| Crystal | System | Method | Remark | NQCC C_Q for ¹⁷O [MHz] |
|---|---|---|---|---|
| amorphous oxide of In and Ga in the atomic ratio 3:1 | O atom (bonded to 2 In and 2 Ga; 3.53 Å from the defect) at interstitial H (charge -1; as a hydroxyl; nearest metals In at 2.4 Å, In at 2.5 Å, In at 2.6 Å, Ga at 2.9 Å and In at 2.9 Å) | HSE06 on r²SCAN geometries | such values missed their lab check; a learned potential made the glass; it may ionize in a larger cell; metals trap two of the electrons, and in HSE06 such forms are almost never as stable as charge +1 | -3.62 |